Simulation summary

Compound  Symmetry  System  Functional  Work function [eV]
monoclinic PdGa₃Sn  P2₁/m  (0 1 0) facet, 7.8 Å thick film  DFT (LDA)  4.44
orthorhombic ZrCoSi  Pnma  (0 0 1) facet, 14.1 Å thick film  DFT-HSE06  3.29